Calculated properties

DD-r²SCAN gives substitutional niobium on the gallium site (Nb_Ga) in gallium monophosphide (ground-state configuration in each charge state) (remark: not checked against measurements) a triply degenerate eigenvalue of the elastic dipole tensor (q = 0, > 0 for dilatation of the crystal) of 4.5 eV.
GGA-PBEsol gives the gold interstitial (Au_i) in calcium difluoride (space group Fm-3m) (lowest-energy state along the hop path) (remark: not checked against measurements) an elastic dipole P at charge +1, Fermi level at the valence band maximum, with P_ij = P δ_ij (positive for expansion of the host) of 11.2 eV.
GGA-PBEsol gives a substitutional gallium atom (Ga_Co) in face-centered cubic cobalt metal (remark: the same calculation in RPBE missed its lab check) an isotropic elastic dipole (positive for lattice expansion) of 3.2 eV.
r²SCAN predicts that a substitutional iridium atom (Ir_Ge) in germanium (ground-state configuration in each charge state) has an elastic dipole P at charge +1, Fermi level at the valence band maximum, with P_ij = P δ_ij (positive for expansion of the host) of -1.2 eV.
r²SCAN gives Fe on In's site in zinc-blende InP (space group F-43m) (in its lowest form at each charge) a triply degenerate eigenvalue of the elastic dipole tensor (q = 0, > 0 for dilatation of the crystal) of -5.8 eV.
r²SCAN predicts that substitutional zinc on the zirconium site (Zn_Zr) in rock-salt zirconium(III) nitride (remark: not checked against measurements) has an isotropic elastic dipole (positive for lattice expansion) of -4.2 eV.
HSE gives substitutional zinc on the cadmium site (Zn_Cd) in cadmium(II) telluride (ground-state configuration in each charge state) (remark: not checked against measurements) a triply degenerate eigenvalue of the elastic dipole tensor (q = 0, > 0 for dilatation of the crystal) of -3.4 eV.
r²SCAN predicts that interstitial Mn in 3C-SiC (space group F-43m) (in the lowest form on its migration path) (remark: not checked against measurements) has an elastic dipole P at charge +1, Fermi level at the valence band maximum, with P_ij = P δ_ij (positive for expansion of the host) of 11.4 eV.